Simulation summary

| crystal | case | theory | remark | mean Born dynamical charge of molybdenum in the a direction [e] | bb component of the Born effective charge tensor averaged over Mo sites [e] | average c-axis Born charge of molybdenum [e] | mean Born dynamical charge of oxygen in the a direction [e] | bb component of the Born effective charge tensor averaged over O sites [e] | average c-axis Born charge of oxygen [e] |
|---|---|---|---|---|---|---|---|---|---|
| anatase-type TiO₂ with Ti-site co-doping by 2 In and 1 Mo per 8 formula units | lowest in energy of the arrangements tried, cell shape and volume relaxed, space group P1, parent anatase cell axes with a ≤ b | PBEsol on r2SCAN+rVV10 geometries | not checked against measurements | 6.10 | 6.40 | 6.68 | -2.77 | -2.86 | -2.50 |